Calculated properties

When As substituting for Li in Pd3Li [Pm-3m] (1 in 8) is calculated with DFT-PBE, the substitution energy is 0.17 eV.

We ran DFT-r2SCAN on an In_Sn center (next to 3 Ge and 1 Sn) in Sn₂SiGe₃ [P3m1, no. 156] (1-in-12 replacement) and found that its substitution energy is -0.24 eV.

We ran DFT-PBE on an isolated sheet of PtPdS₄ [P2/m, no. 10] (2-layer slab) and found that its VBM depth below vacuum is 5.37 eV.

We ran DFT-PBEsol on Ni₂AsBi(112̄0) surface [P6̄m2, no. 187] (film 7.6 angstroms in thickness) and found that its surface energy σ is 0.94 J m⁻².

When Mg₂Zn [P6̄2m, no. 189] is calculated with WC, the density of states within about 0.2 eV of the Fermi energy is 0.350 states/eV per atom.

We ran DFT-r2SCAN on GaAlAsSb [R3m, no. 160] and found that its lattice constant a is 4.177 Å and its cell length c is 20.54 Å.

When Ga₂Ta₃(1 0 0) surface [P4/mbm, no. 127] (film 3.4 angstroms in thickness) is calculated with DFT-PBEsol, the density of states within about 0.2 eV of the Fermi energy is 0.991 states/eV per atom.

We ran DFT-PBEsol on a Vac_O⁰ center (next to 6 Mg) in Mg₂ZnO₃ [P3̄m1, no. 164] (simulation box of 24 atoms) and found that its calculated width of the largest electronic gap close to EF is 1.072 eV and its calculated highest occupied to lowest unoccupied eigenvalue gap is 1.072 eV.

When PtNiGeSi(1 1 0) surface [Pmm2, no. 25] (film 9.5 angstroms in thickness) is calculated with WC, the calculated energy band gap is 0.00 eV.

We ran DFT-PBE on Ti6CN5 [Cmmm] and found that its volume is 9.7 Å3/atom.

When WMo₄(0 1 0) surface [Fmmm, no. 69] (film 8.9 angstroms in thickness) is calculated with DFT-PBEsol, the work function is 4.75 eV.

We ran PET-OMAD-S (machine-learned potential) on a Snᵢ⁰ center in TaSi₃C₃Sn [Pmm2, no. 25] (32-atom supercell, elemental reference states) and found that its defect formation energy is -0.15 eV.

When a Ge_As center in K₂Be₂AsP [P6̄m2, no. 187] (1-in-4 replacement) is calculated with DFT-PBEsol, the substitution energy is 1.91 eV.

We ran PET-MAD-S 1.6 (machine-learned potential) on Cu₂In₂STe₃ [C2, no. 5] and found that its bulk modulus K is 52 GPa.

When a Fᵢ⁰ center in GaAl₅PAs₅ [Pm, no. 6] (24-atom supercell, elemental reference states) is calculated with DFT (LDA) (remark: doubtful: it includes the strain energy of another functional's geometry), the defect formation energy is -2.92 eV.

We ran DFT-PBEsol on Si4Ge3Sn [P3m1] and found that its formation energy from the elements is 0.07 eV per atom.

When MgSn₂Br₆(101̄0) surface [P3̄1m, no. 162] (film 6.1 angstroms in thickness) is calculated with vdW-DF-C09 (remark: doubtful: it includes the strain energy of another functional's geometry), the surface energy σ is 0.34 J m⁻².

We ran AM05 on PdCoO₂ delafossite (remark: doubtful) and found that its density of states within about 0.2 eV of the Fermi energy is 0.167 states/eV per atom.

We ran DFT-PBEsol on diamond-cubic Ge(0 0 1) surface (5.7-Å-thick slab passivated with hydrogen) and found that its calculated Eg^dir is 1.836 eV.

When Pb substituting for Bi in a sheet of BiSbS3 (1 in 4) is calculated with LAK (remark: doubtful), the total spin moment per cell is 0.986 Bohr magnetons.

When a Vac_S⁰ center in Al₄TeSe₂S [P3m1, no. 156] (32-atom supercell, elemental reference states) is calculated with r²SCAN+D3(BJ) (remark: doubtful: it includes the strain energy of another functional's geometry), the defect formation energy is 4.50 eV.

When LaYO₂I₂ [Imma, no. 74] is calculated with MACE-MPA-0+D3(BJ) (machine-learned potential), the G_VRH is 24.86 GPa, the E_Hill is 59.41 GPa, the maximum zone-centre phonon frequency ω_max of the modelled cell is 519.5 cm⁻¹, the excess enthalpy over a mechanical mixture of P4/nmm LaOI and P4/nmm YOI is 17.73 meV/atom and the Voigt-Reuss-Hill Poisson ratio ν_VRH is 0.195.

When Sc₂YInO₆ [R3, no. 146] is calculated with DFT-PBE, the calculated energy band gap is 3.88 eV.

We ran rev-vdW-DF2 on Zn substituting for Al (next to 9 Al and 3 Nb) in NbMoAl10 [R-3] (2.5% Zn) and found that its density of states within about 0.4 eV of the Fermi energy is 0.261 states/eV per atom.

When the (10-11) surface of Pt2Cu3 [R-3m] (4.6 Å film) is calculated with DFT-PBEsol, the surface energy σ is 2.07 J m⁻².

When BaSrZrTiO6 [F-43m] is calculated with PBEsol+U, the elastic Debye temperature θD is 587.1 K.

When Sn4S5Se3 [Pm] is calculated with PET-OMAD-S (machine-learned potential) (remark: doubtful: it includes the strain energy of another functional's geometry), the formation energy from the elements is -0.39 eV per atom.

When beta-SiC(1 1 0) surface (14.0-Å-thick slab passivated with hydrogen) is calculated with HSE06@PBE, the calculated energy band gap is 2.62 eV. When bulk SiC (3C, F-43m) is measured, the band gap is 2.3 eV (indirect).

We ran DFT-PBE on HgZnSe₂(112̄0) surface [P3m1, no. 156] (film 8.3 angstroms in thickness) and found that its E_vac − E_CBM is 4.29 eV.

We ran SevenNet-l3i5 (machine-learned potential) on Nb6AsP5 [Imm2] and found that its bulk modulus K is 182 GPa.

We ran DFT (LDA) on CoNiSi₄(1 0 0) surface [Pmmn, no. 59] (film 7.5 angstroms in thickness) and found that its surface energy σ is 1.90 J m⁻².

We ran DFT-PBEsol on FeCo7 [P-6m2] and found that its mass density is 9.288 g/cm³, its average distance from each atom to its closest neighbor is 2.451 Å, its lattice constant a is 4.913 Å, its cell length c is 4.005 Å, its mean bond length at the Co site for 12-fold coordination is 2.455 Å and its mean bond length at the Fe site for 12-fold coordination is 2.457 Å.